Simulation summary

| Formula | System | Theory | Remark | Result |
|---|---|---|---|---|
| F/Si(111), coverage 15.6 F nm⁻², adsorbed on the clean 2×2 adatom/rest-atom reconstruction | 1.53 nm² cell | r²SCAN+rVV10 | a rebuilt layer, which a real surface needn't reach | mean Bader charge before the modification (lifted surface Si bonded to 3 F of the added atoms) 0.28 e; mean length of the intact back bonds to Si before the modification (lifted surface Si bonded to 3 F of the added atoms) 2.403 Å; mean length of the intact back bonds to Si after the modification (lifted surface Si bonded to 3 F of the added atoms) 2.309 Å |
| reaction Mo(PhEt)2* → Mo(cyclo[C(CHCH3)CHCHCHCHCH])(PhEt)* + H* on Mo(110) precovered with 4.6 NH per nm² | 1.75 nm² cell, PhEt: ethylbenzene | harmonic transition-state theory on optB88-vdW//rev-vdW-DF2 | the same calculation in rev-vdW-DF2 missed its lab check on clean surfaces' barriers; the barrier may be far too high, as the path may not begin at the reactant's lowest pose; may be too fast, as any rise to the separated fragments isn't counted | log10 of the forward rate constant in s⁻¹ (200 °C) 9.5; log10 of the forward rate constant in s⁻¹ (300 °C) 10.2; log10 of the forward rate constant in s⁻¹ (400 °C) 10.7 |